At the LDA on r²SCAN+rVV10 geometries level, a free-standing (011) film of 12 cation layers cut from polar orthorhombic (Pca21) ZrO2 (polar axis c, 1×2 cell, with 1 × (O²⁻ added on the positive face and O²⁻ taken off on the negative face) per 76 Å² cell) (remark: not checked against measurements; rough, as the bare film leaves this phase) shows an energy change relative to the bare film per pair of surface charges added (negative = favorable) of 1.441 eV.
According to LDA on r²SCAN+rVV10 geometries, an unsupported 8-cation-layer (011) slab cleaved from ferroelectric o-HfO<sub>2</sub> (Pca21) (polar axis [001], (1×2) surface cell of 74 Å² with 3 × (F⁻ adsorbed on the P+ surface, F substituted for O on the P− surface)) (remark: not checked against measurements; includes the effect of the field from its faces' net charge; it may have no barrier to the lower form; rough, as the bare film leaves this phase; only metastable) has an energy of reaction of HF with the clean slab to give surface charges and H<sub>2</sub>O, per charge pair (negative if downhill) of -2.272 eV.
According to LDA on r²SCAN+rVV10 geometries, an unsupported 12-cation-layer (011) slab cleaved from ferroelectric o-Hf<sub>0.5</sub>Zr<sub>0.5</sub>O<sub>2</sub> (Pca21) (c as the polar axis, Hf layers alternating with Zr layers, 37 Å² surface cell with 3 H<sub>2</sub>O added to each side and 1 H⁺ removed from the positive side and placed on the negative side) (remark: not checked against measurements; rough, as the bare film leaves this phase) has a cumulative H<sub>2</sub>O adsorption energy per cell on the initially bare film (negative if energetically favoured) of -10.070 eV.